First-principles data

formula; space group; functional; remark; electron effective mass [m0]
monoclinic ordered Al0.5In0.25Ga0.25Te0.5Se0.25S0.25; Cm; optB86b-vdW; -; 0.29
monoclinic Sb2BiPTe2Se4; Cm; r2SCAN+D3(BJ); -; 0.27
tetragonal Cs2KZrOBr5; I4mm; DFT-r2SCAN; doubtful; 1.94
trigonal ordered Cd0.25Hg0.5Zn0.25S; P3m1; DFT-r2SCAN; -; 0.08
orthorhombic Al6PAs4Sb; Pmm2; DFT-r2SCAN; -; 0.34
rhombohedral Cd3Zn4Se7; R3m; AK13; -; 0.19
rhombohedral Ba3La2Y2O9; R3; r2SCAN+D3(BJ); -; 0.57
trigonal NaRhSe2; P-3m1; HLE17; -; 0.36
rhombohedral CsKS; R-3m; DFT-r2SCAN; -; 0.37
HgAl4Sb4S; R3m; TASK; -; 0.20
tetragonal MnMg3Se4; P-42m; DFT-r2SCAN; -; 0.30
Ca2AlTaO6; Fm-3m; DFT-PBEsol; -; 0.73